Calculated properties

* SbInSe2Te (R3m): DFT (r2SCAN) (remark: doubtful: the gap is so narrow that the bands may be inverted) conduction-band effective mass 0.21 m0
* Mg3CdZn4Te8 (magnesium cadmium zinc telluride) (Pm): DFT (PBE) conduction-band effective mass 0.11 m0
* In2SeS, sheet: PBE+D4 conduction-band effective mass 0.22 m0
* HfPtSi (hafnium platinum silicide) (F-43m): DFT (PBE) conduction-band effective mass 1.03 m0
* double perovskite RuLa2LiO6, -1.5% biaxial strain in the (010) plane: DFT (PBE) conduction-band effective mass 1.55 m0
* ZrMoO5 (I4mm): rev-vdW-DF2 (remark: doubtful) conduction-band effective mass 0.44 m0
* CuAlW2O8 (P2): DFT (PBEsol) (remark: doubtful) conduction-band effective mass 2.02 m0
* In2AlGaMg2O8 (Pm): DFT (PBE) conduction-band effective mass 0.27 m0
* cubic perovskite PbCsF3: DFT (r2SCAN) conduction-band effective mass 0.44 m0
* TiGeSi2N4O2 (P1), +1% uniaxial strain along [010]: DFT-LDA (remark: doubtful) conduction-band effective mass 1.37 m0
* In8TeSSe6 (Cm), -0.8% biaxial strain in the (100) plane: DFT (r2SCAN) conduction-band effective mass 0.13 m0
* B6Sb5N (P31m): revPBE conduction-band effective mass 0.31 m0
* ideal beta-cristobalite SiO2, at 1.5 GPa: revPBE conduction-band effective mass 1.61 m0; vs experiment: SiO2 (amorphous): electron mass 0.5 m_e (film, tunnelling effective mass, thermally grown thin oxide, Fowler-Nordheim tunnelling)
* cubic CdF2, -4.5% uniaxial strain along [110]: PBEsol+SOC conduction-band effective mass 0.37 m0; vs experiment: unstrained CdF2 (Fm-3m): electron mass 0.4 m_e
* Al3PAsSb (Imm2): DFT (r2SCAN) (remark: doubtful) conduction-band effective mass 0.35 m0
* CaGa4O7 (C2/c), +1% biaxial strain in the (001) plane: DFT (PBE) conduction-band effective mass 0.36 m0